When HgTeCl [P-1] is calculated with HSE06+D3, the theoretical minimum direct band gap is 1.641 eV.
In the lab, bulk GeO2 (rutile, P42/mnm) shows an optical gap of 5.35 eV (direct-allowed transition). When a cristobalite-type GeO2(001) slab [P4_12_12] (7.2 Å thick layer) is calculated with PBEsol, the theoretical minimum direct band gap is 2.188 eV.
When TlAsSe3 [P2_1] is calculated with HISS, the theoretical minimum direct band gap is 1.859 eV and the mh* (harmonic average over directions) is 0.600 m₀.
When InGa2Al2N5 [I4mm] is calculated with HSE06, the theoretical minimum direct band gap is 3.172 eV.
When a GaO(010) slab [Immm] (7.9 Å thick layer) is calculated with HSE06, the theoretical minimum direct band gap is 3.235 eV.
We ran SG4 on InAl2AsSb2 [Imm2] and found that its theoretical minimum direct band gap is 0.697 eV.
We ran MVS on the (11-20) surface of La2PAs [R-3m] (4.3 Å film) and found that its theoretical minimum direct band gap is 1.633 eV.
We ran HSE06 on FrCdI3 [C2/m] and found that its theoretical minimum direct band gap is 3.848 eV.
We ran HSE06 on ScBi2S4Cl [C2/m] and found that its theoretical minimum direct band gap is 2.923 eV.
We ran HSEsol on a GaAl4PAs4(100) slab [Imm2] (8.0 Å thick layer) and found that its theoretical minimum direct band gap is 1.881 eV.
When SrCa5Se6 [C2/m] is calculated with r2SCAN+D3(BJ), the theoretical minimum direct band gap is 3.147 eV.
When the (100) surface of Ba2InO3Cl [P4/nmm] (8.4 Å film) is calculated with HSE06, the theoretical minimum direct band gap is 3.196 eV.
We ran HSE06 on a (110) film of SrSiAs2 (about 10 Å thick (on the ordered crystal's own axes)) and found that its theoretical minimum direct band gap is 1.903 eV.
We ran HSEsol on Zr3S3Se2Te [Cm] and found that its theoretical minimum direct band gap is 0.701 eV.
When a BNbO4(110) slab [F-43m] (5.4 Å thick layer) is calculated with HISS+SOC, the theoretical minimum direct band gap is 2.003 eV.
When an InGa2B2Sb5(11-20) slab [R3m] (8.2 Å thick layer) is calculated with HSE06, the theoretical minimum direct band gap is 0.890 eV.
We ran HSEsol on the (11-20) surface of Ge4S2SeTe [R3m] (3.9 Å film) and found that its theoretical minimum direct band gap is 1.616 eV.
When the (100) surface of CaGa2SiN4 [I-42m] (9.8 Å film) is calculated with HISS+SOC, the theoretical minimum direct band gap is 2.099 eV.
We ran vdW-DF3-opt1 on the (110) surface of AgBi3O4Br2 [Amm2] (5.9 Å film) and found that its theoretical minimum direct band gap is 1.989 eV.
When the (010) surface of Sr2SiO4 [Fddd] (12.7 Å film) is calculated with LDA, the theoretical minimum direct band gap is 2.357 eV.
We ran optPBE-vdW on Mg2TaN3 [C2/m] and found that its theoretical minimum direct band gap is 1.536 eV.
When Cd2SnBr6 [C2/m] is calculated with HSE06+D3, the theoretical minimum direct band gap is 3.632 eV.
When Ga2SSe2 [Cm] is calculated with LDA, the theoretical minimum direct band gap is 0.566 eV.
We ran optB88-vdW on the (001) surface of GaVO4 [C2/m] (18.6 Å film) and found that its theoretical minimum direct band gap is 2.426 eV.
When a Ba2AuN(11-20) slab [R-3m] (6.0 Å thick layer) is calculated with HSE12s+SOC, the theoretical minimum direct band gap is 0.897 eV.
When YScCSe [R3m] is calculated with HSE06, the theoretical minimum direct band gap is 1.246 eV and the mh* (harmonic average over directions) is 0.421 m₀.
When MgSn2O3 [Pmmn] is calculated with rVV10, the theoretical minimum direct band gap is 1.604 eV.
We ran HSE06 on the (110) surface of Sb2OS2 [Cmc21] (14.8 Å film) and found that its theoretical minimum direct band gap is 2.291 eV.
When the (001) surface of CsLiPbSe2 [C2/m] (9.8 Å film) is calculated with r²SCAN, the theoretical minimum direct band gap is 1.959 eV.
When the (11-20) surface of Al4PAs3 [P3m1] (7.9 Å film) is calculated with r²SCAN, the theoretical minimum direct band gap is 2.152 eV.
We ran r²SCAN on BeTl2SiTe4 [I-42m] and found that its theoretical minimum direct band gap is 0.786 eV.
We ran LDA on a sheet of Tl2O [R-3m] (1 layer) and found that its theoretical minimum direct band gap is 0.682 eV.